Computed values

## tetragonal In<sub>4</sub>Ga<sub>3</sub>AlSb<sub>8</sub> (#115)
HSE06 hybrid DFT results
calculated smallest direct gap: 0.541 eV

## rhombohedral Sr<sub>3</sub>CdC<sub>4</sub>N<sub>8</sub> (#166)
r2SCAN meta-GGA results
remark: doubtful
hole mass (harmonic mean over directions): 1.126 m_e

## rhombohedral aluminum monotelluride (#160), at 4 GPa
r²SCANh results
calculated band gap: 1.1 eV

## cubic CsRbKP (#216)
DFT (PBEsol) results
remark: doubtful
mean electronic relative permittivity: 7.301
long-wavelength refractive index (mean over directions): 2.702

## Sr2ScO3Cl (P4/nmm), -3% uniaxial strain along [110]
HSE06 hybrid DFT results
calculated smallest direct gap: 5.628 eV

## tetragonal LaYIr<sub>2</sub>B<sub>2</sub>N<sub>2</sub> (#99)
HSE12s results
density of states within about 0.2 eV of the Fermi level: 0.167 states/eV per atom

## BaBe2PAs (I4mm)
HSEsol results
calculated band gap: 0.6 eV

## trigonal Cs<sub>2</sub>CaO<sub>2</sub> (#164)
DFT (PBEsol) results
static permittivity: 15

## B1 zinc(II) oxide, -1% uniaxial strain along [001]
HSE06 hybrid DFT results
lowest optical phonon at the zone centre (negative if imaginary): 220.5 cm⁻¹

## Bi2Se3 (C2/m)
DFT-LDA results
highest zone-centre vibration of the computed cell: 180.2 cm⁻¹

## hexagonal Cd<sub>2</sub>SSe (#186)
r2SCAN meta-GGA results
remark: without LO-TO splitting
top optical phonon: 288 cm⁻¹

## trigonal In<sub>2</sub>Al<sub>4</sub>Sb<sub>3</sub>As<sub>3</sub> (#156)
N12 results
energy of formation: -0.1 eV per atom

## rhombohedral Ti<sub>2</sub>InN (#160)
r2SCAN meta-GGA results
density: 6.514 g/cm³
mean distance to the nearest neighbour: 2.313 Å
lattice constant a: 3.060 Å
lattice constant c: 21.18 Å
shortest distance from In to another atom: 2.976 Å
observed: Ti2InN (hexagonal, P63/mmc): density 6.54 g/cm³ (X-ray density)

## orthorhombic Ni<sub>2</sub>PdSn (#63)
r2SCAN meta-GGA results
volume: 14 Å³ per atom

## rhombohedral Mg<sub>2</sub>YN (#166)
PET-OMat-S (machine-learned potential) results
lowest optical phonon at the zone centre (negative if imaginary): 62.62 cm⁻¹

## trigonal MoVS<sub>2</sub>Se<sub>2</sub> (#156)
rVV10 results
bulk modulus: 51 GPa

## B3N2P (I-4m2), +0.75% biaxial strain in the (110) plane
r2SCAN meta-GGA results
volume: 8 Å³ per atom

## tetragonal Li<sub>2</sub>ClBr (#115)
DFT (PBEsol) results
remark: without LO-TO splitting
top optical phonon: 381 cm⁻¹

## Ba2MgAu (Amm2)
r2SCAN meta-GGA results
calculated band gap: 0.0 eV

## hexagonal SrRh<sub>3</sub>Sn<sub>2</sub> (#183)
DFT-LDA results
remark: doubtful
density of states within about 0.2 eV of the Fermi level: 0.445 states/eV per atom

## Al2GeTe (I-42d), +1.5% shear strain between [100] and [001]
DFT (PBEsol) results
remark: without LO-TO splitting
top optical phonon: 381 cm⁻¹

## tetragonal Sc<sub>4</sub>RuCo (#97)
PBEsol+DMFT results
largest lasting moment of a d shell in the paramagnet: 0.087 μB
largest instantaneous moment of a d shell: 1.431 μB
mass enhancement of the quasiparticles: 1.048

## LaAg2Al2 (I4/mmm), -1.5% biaxial strain in the (110) plane
PET-MAD-S 1.6 (machine-learned potential) results
remark: doubtful: it relaxed to a cell whose proportions differ from the given one's by over 8%
energy relative to the unstrained cell: 3.621 meV/atom
mean in-plane stress, positive in tension: -1.734 GPa

## trigonal HfNb<sub>2</sub>Te<sub>6</sub> (#162)
rVV10 results
volume: 29 Å³ per atom

## In4AlSb5 (I-4m2)
B3LYP results
calculated smallest direct gap: 0.632 eV

## orthorhombic Cu<sub>3</sub>Au<sub>3</sub>Ga<sub>2</sub> (#69)
DFT (PBEsol) results
bulk modulus: 151 GPa

## orthorhombic W<sub>2</sub>IrPt (#25)
r²SCAN+SOC results
density of states within about 0.2 eV of the Fermi level: 0.454 states/eV per atom
mean Fermi velocity: 5.520 10⁵ m/s

## orthorhombic Ga<sub>3</sub>AlPAs<sub>3</sub> (#38)
MS-B86bl results
calculated band gap: 1.1 eV

## LaInSe2 (R-3m)
DFT (PBEsol) results
lowest optical phonon at the zone centre (negative if imaginary): 49.63 cm⁻¹
mean electronic relative permittivity: 9.263
mean lattice thermal conductivity at 300 K: 0.939 W/(m K)
lattice thermal conductivity across the c axis at 300 K: 1.045 W/(m K)
lattice thermal conductivity along the c axis at 300 K: 0.725 W/(m K)
mean lattice thermal conductivity at 300 K with a single isotope of each element: 0.943 W/(m K)

## B2 CoAl (Pm-3m), +1.5% shear strain between [001] and [110]
DFT (PBEsol) results
calculated band gap: 0.0 eV
observed: unstrained CoAl (Pm-3m): band gap 0 eV (metallic, no gap)

## monoclinic Ag<sub>2</sub>Sc<sub>2</sub>S<sub>3</sub>Se (#5), +2% biaxial strain in the (001) plane, other dimensions held
r2SCAN meta-GGA results
remark: without LO-TO splitting
top optical phonon: 331 cm⁻¹

## trigonal Zr<sub>3</sub>S<sub>4</sub>Te<sub>2</sub> (#156)
r²SCAN+D3(BJ) results
volume: 25 Å³ per atom